First-principles data

At the r2SCAN+rVV10 level, lone Na atom on a substrate-free pristine 1H-MoS2 single layer (at its landing site) (remark: this method missed its lab check) shows a distance from the sheet's mid-plane of 3.59 Å.

At the optB88-vdW//rev-vdW-DF2 level, the reaction RuCl4* + Si* → RuCl3* + SiCl* on Ru/Si-terminated CsCl-type RuSi(110) (remark: the same calculation in rev-vdW-DF2 missed its lab check; the barrier may be too low, as DFT didn't follow the whole path) shows an activation barrier from the separately adsorbed reactants of 0.45 eV.

According to ωB97M-V//ωB97X-D3(BJ), the gas-phase dissociative ionization e⁻ + AlCpCl2 → AlCpCl⁺ + Cl + 2 e⁻ (remark: not checked against measurements) has a thermochemical threshold energy at 0 K of 10.69 eV.

At the PBEsol ΔSCF on r2SCAN+rVV10 geometries level, a C atom (in C8H13Pt; bonded to 3 H and Pt; one of 2 alike) of the adsorbed product of the step Pt(MeCp)Me3 → Pt(MeCp)Me2* + Me* on Ru(0001), with a quarter layer of O in hcp hollows (2×2) (coverage 0.99 per nm²) (remark: its lab check passed, but had no case like this; the product may have lower forms) shows a core-level C 1s binding energy (from the Fermi level, calibrated to one measured line) of 283.69 eV.

At the LAK on r2SCAN geometries level, a Zn atom (with a share of the trapped electrons; neighbours O at 1.95, 1.98 and 2.37 Å; nearest metal Zn at 2.41 Å; 2.38 Å from the defect) at interstitial H (charge -1; as a hydroxyl; nearest metals Zn at 2.4 Å, Zn at 2.4 Å, Zn at 2.6 Å, Zn at 2.6 Å and Zn at 2.7 Å) in amorphous GaZnO_x (Ga/Zn = 1/5) (remark: such values missed their lab check; a learned potential made the glass; metals trap two of the electrons, and in HSE06 such forms are almost never as stable as charge +1; includes a lasting rearrangement of the glass) shows a quadrupole coupling C_Q of ⁶⁷Zn of 35.0 MHz and a field-gradient asymmetry η of 0.63.

According to hybrid DFT (HSE06), nitrogen substituting for oxygen in amorphous indium zinc oxide with In:Zn = 1:3 (O site, d(O–Zn) = 1.95, 1.99, 2.04 Å and d(O–In) = 2.08 Å in the defect-free cell) (remark: a learned potential made the glass; not checked against measurements, and a related check on crystals missed; a single hole may be bound too weakly; one site in one model; may include the glass's own relaxation) has a transition level below conduction band (+1/0) of 0.31 eV, a transition level below conduction band (0/-1) of 0.72 eV, a transition level above valence band (+1/0) of 1.77 eV and a transition level above valence band (0/-1) of 1.36 eV.

According to scalar-relativistic CCSD(T), a single gas-phase pair of neutral Sc and Xe atoms (lowest electronic state found, relative to the separated-atom limit) (remark: not checked against measurements) has an interaction energy (0.9 Å apart) of 282.0 eV, an interaction energy (1 Å apart) of 194.9 eV, an interaction energy (1.1 Å apart) of 133.6 eV, an interaction energy (1.2 Å apart) of 92.79 eV, an interaction energy (1.3 Å apart) of 66.06 eV and an interaction energy (1.4 Å apart) of 47.52 eV.

According to RPBE//r2SCAN+rVV10, the etch step (*Si)2SiBr2 + F(g) → (*Si)SiBr2F + *Si• (F• breaking the Si-Si back bond; once the site has reacted with 1 Br2) on Si(100)-(2×1) passivated with one Br per dimer atom (two per dimer) (1.18 nm² surface cell) (remark: not checked against measurements; includes the strain of a crowded layer; its electronic state is in doubt; one ligand starts as a bridge to another atom; other bonds change too) has a reaction energy (from the separated reactants to the product) of -3.32 eV.